GeSi7 (P-43m), neutral Si-on-Ge antisite defect, 32-atom cell by HSE06@PBE -> calculated largest spacing between adjacent energy levels near the Fermi level 1.051 eV, calculated HOMO-LUMO energy gap ΔEHL 1.051 eV